| Formula | Space group | System | Functional | Remark | Result |
|---|---|---|---|---|---|
| bare Ti(0001) | - | C atom (in C5H14NSi; bonded to 3 H and N) of reacted SiMe3(NMe2) (split into C5H14NSi (on Ti) and H (on Ti)), coverage 0.84 per nm² | RPBE ΔSCF on r2SCAN+rVV10 geometries | its lab check passed, but had no case like this; other products may be lower | C 1s binding energy (referenced to the Fermi level, calibrated to one measured line) 285.85 eV |
| Si | - | nitrogen–tin complex (N$_{i}$–Sn$_{Si}$), spin-polarized, total moment 0 μB at charge state +1 and 1 μB at charge state 0 | DD-r2SCAN + one-dimensional multiphonon theory with HSE06 coupling | other routes probably dominate; such values missed their lab check badly, and real capture can be far faster | direct nonradiative multiphonon hole capture cross section at T = 300 K, initial charge state 0 2.7e-21 cm² |
| structurally distorted (100)-oriented cubic TaN with a bare surface | - | surface Ta atom (bonded to 5 N, and to O of the adsorbate; 0.6 Å below the adsorbate-free surface's top heavy atom; one of 2 alike) beside intact adsorbed CF3COOH, θ = 0.65 nm⁻² | r2SCAN+rVV10 | the thin slab distorts; the surface is metastable, as it has a lower form | shortest Ta–N bond length 2.19 Å; d$_{max}$(Ta–N) 2.23 Å; Ta–O(ads) bond length 2.41 Å |
| amorphous Ga-Zn-O with Ga:Zn = 1:5 | - | 12 O atoms (those within 4 Å of the defect) at an O vacancy holding one H (charge +1; as H on metal; the missing O was bonded to 2 Ga and 1 Zn; nearest metals Ga at 1.9 Å, Ga at 2.0 Å, Zn at 2.6 Å, Zn at 3.0 Å and Zn at 3.4 Å) | r2SCAN meta-GGA | not checked against measurements; a learned potential made the glass; without the cell's charged background, about 0.2 eV higher per unit of positive charge | mean O 1s binding energy shift in the initial-state approximation, relative to the same atoms without the defect 0.26 eV |
| the reaction Ru(Me-amd)2(CO)2* → Ru(Me-amd)(CO)2* + Me-amd* on Ru(0001) precovered with 10.1 H per nm² | - | 1.59 nm² cell, Me-amd: N,N'-dimethylacetamidinate | RPBE//rev-vdW-DF2 | the search may have missed a lower arrangement of the layer | apparent activation energy relative to the gas-phase reactant 0.58 eV |
| the gas-phase dissociative ionization e⁻ + AlCl(NMe2)2 → AlCl(NMe2)⁺ + NMe2 + 2 e⁻ | - | - | CCSD(T)//ωB97X-D3(BJ) | not checked against measurements | thermodynamic threshold energy at 0 K 11.06 eV |
| monoclinic HfO$_{2}$ | - | sulfur–calcium complex (S$_{O}$–Ca$_{Hf}$), -2 charge state, on the oxygen site with 3 hafnium neighbors between 2.04 and 2.14 Å | r2SCAN meta-GGA | such values missed their lab check | O 1s BE(defective) − BE(pristine), initial state only, single atom, higher-valued of 2 kinds of site at 3.4 Å from the defect centre -0.49 eV; initial-state O 1s core-level binding-energy shift relative to the perfect crystal (single atom 3.5 Å from the defect center, lower value of the 2 inequivalent sites at that distance) -0.80 eV; O 1s BE(defective) − BE(pristine), initial state only, single atom, higher-valued of 2 kinds of site at 3.5 Å from the defect centre -0.48 eV; initial-state O 1s core-level binding-energy shift relative to the perfect crystal (single atom 3.9 Å from the defect center, lower value of the 2 inequivalent sites at that distance) -0.56 eV; O 1s BE(defective) − BE(pristine), initial state only, single atom, higher-valued of 2 kinds of site at 3.9 Å from the defect centre -0.36 eV |
| regular silicon–oxygen bond near the interface of SiO$_{2}$ on the polar faces of 4H-SiC (model 4) | - | 1.4 Å into the amorphous SiO2 from interface 1, the Si face, (0001), of 4H-SiC against SiO2, total charge 0, reaction: Si-O + H2 → Si-H + H-O | RPBE | one path at one site in one model; not checked against measurements | ΔE‡ (forward) 2.36 eV; reverse barrier 0.87 eV; reaction energy 1.48 eV |
| GaP | - | silicon–nitrogen complex (Si$_{Ga}$–N$_{P}$), q = 0, C3v | RPBE at r2SCAN's lattice | - | d(N–Si) at the defect (64-atom host supercell, 1 k-point) 1.841 Å |
| bare α-Al2O3(0001) | - | reaction SiCl4 → SiCl3* + Cl* (dissociative adsorption), slab area 1.37 nm² per cell | RPBE//r2SCAN+rVV10 | r2SCAN+rVV10 missed its lab check on barriers | intrinsic activation energy (adsorbed state to transition state) 1.01 eV; E$_{TS}$ relative to the separated reactants 1.16 eV; reverse barrier 2.21 eV; overall activation energy (maximum energy increase from any state to any later state) 1.16 eV |
| Ir | Fm-3m | randomly placed Rh atoms on Ir sites, 25.0 per 100 lattice sites, atoms at rest, averaged over directions | PBEsol + Kubo-Greenwood | spin-orbit coupling, which is left out, would probably raise it | electrical resistivity in the T → 0 limit 3.1 μΩ-cm; ratio of residual resistivity ρ$_{0}$ to defect content 0.12 μΩ cm per % of sites |
| NH$_{3}$-aided attack of water that breaks the Ge–Ge bond of the Ge cluster model Ge(GeH$_{3}$)$_{2}$(OH)-GeH$_{3}$ in the aqueous phase | - | 3 additional explicit H₂O, etchant at 1 mol L⁻¹, associative reaction path | PBE0-D3(BJ)/SMD//B3LYP-D4 | this method missed its lab check; in ωB97M-V/SMD it lies below a neighboring minimum, so is no barrier from that side | first transition-state free energy with respect to infinitely separated reactants (germanium–oxygen bond formation and hydrogen transfer, 25 °C) 49.6 kJ mol⁻¹ |
| HBr on the Mo/Si-terminated (110) surface of tetragonal MoSi$_{2}$ | - | - | optB88-vdW//rev-vdW-DF2 | the same calculation in rev-vdW-DF2 missed its lab check | adsorption energy ΔE$_{ads}$ (exothermic negative) -0.61 eV |
| gas-phase proton-transfer reaction Ta(CH$_{3}$)$_{3}$Cl$_{2}$ + PH$_{3}$ → Ta(CH$_{3}$)$_{3}$(PH$_{2}$)Cl + HCl | - | - | CCSD(T)//ωB97X-D3(BJ) | the same calculation in ωB97M-V missed its lab check on transition metals' reaction enthalpies | ΔH$_{r}$(T = 298 K) 144.4 kJ mol⁻¹ |
| Ru$_{2}$Al$_{3}$ | I4/mmm | boron interstitial migration, 2D migration within the (001) plane, highest saddle point, B with 2 Ru + 3 Al neighbours, host Al relaxed off-site | r2SCAN meta-GGA | - | vibrational quantum of B for the lower of two modes orthogonal to the reaction coordinate (rigid host) 83 meV; higher B vibrational frequency ħω normal to the jump path in a rigid host lattice 94 meV |
| reconstructed clean β-Si$_{3}$N$_{4}$(0001) | - | one impact of a neutral 50 eV Ar atom, incident at 75° from the normal, on a line that passes 0.98 Å from N at the top and 1.38 Å from Si 0.6 Å below the top, slab at 0 K, depths below the host's highest atom, negative above it | r2SCAN molecular dynamics | one trajectory, not a mean | distance of the incident particle from the nearest target atom 0.8 fs into the simulation 3.42 Å; distance of the incident particle from the nearest target atom 5 fs into the simulation 3.19 Å; distance of the incident particle from the nearest target atom 9.2 fs into the simulation 3.08 Å; distance of the incident particle from the nearest target atom 13.4 fs into the simulation 3.11 Å; distance of the incident particle from the nearest target atom 17.6 fs into the simulation 3.19 Å; distance of the incident particle from the nearest target atom 21.8 fs into the simulation 2.95 Å |